DFT results

unmodified cobalt (0001), ordered monolayer of the thiol C8H18S (R-SH → RS* + ½ H2, R = octyl), 5.44 molecules/nm², 2 per cell / optB88-vdW on rev-vdW-DF2 geometries (remark: not checked against measurements; uncertain by about 0.2 μB) / change in the ferromagnetic slab's spin moment on coating -0.5 μB per molecule